DFT results

| Formula | Space group | Case | Method | Remark | Result |
|---|---|---|---|---|---|
| hexagonal MnCoGe | P63/mmc | uniaxial [11-20] strain of -2.25% | DFT-HSE06 | doubtful | energy relative to the unstrained cell 4.081 meV/atom; uniaxial stress, positive in tension -4.644 GPa |
| rhombohedral Pd3Si4 | R-3m | +2.4% biaxial (0001) strain at constant perpendicular cell length | PET-MAD-S 1.6 (machine-learned potential) | - | energy relative to the unstrained cell 16.23 meV/atom; mean in-plane stress, positive in tension 6.467 GPa |
| hexagonal SrAg3Al2 | P6/mmm | uniaxial [0001] strain of -1.5% | DFT-PBEsol | doubtful | energy relative to the unstrained cell 2.182 meV/atom |
| rhombohedral Sn2Ge2Si3 | R3m | -1.6% (0001) biaxial strain | GFN1-xTB (tight binding) | - | energy relative to the unstrained cell 4.718 meV/atom; mean in-plane stress, positive in tension -1.818 GPa |
| monoclinic BaTa2S6 | C2/m | +2% biaxial (100) strain at constant perpendicular cell length | DFT-r2SCAN | - | energy relative to the unstrained cell 6.353 meV/atom; mean in-plane stress, positive in tension 1.905 GPa |
| La2Sb | I4/mmm | +2.4% biaxial strain in the (001) plane | PET-OMat-S (machine-learned potential) | - | energy relative to the unstrained cell 8.610 meV/atom; mean in-plane stress, positive in tension 1.669 GPa |
| cubic TiFe4Ir | F-43m | uniaxial [001] strain of -1.2% | rVV10 | - | energy relative to the unstrained cell 1.125 meV/atom; uniaxial stress, positive in tension -2.420 GPa |
| monoclinic C6Cl4O2 | P21/c | +3% (001) biaxial strain | r2SCAN+D3(BJ) | - | energy relative to the unstrained cell 1.146 meV/atom; mean in-plane stress, positive in tension 0.335 GPa |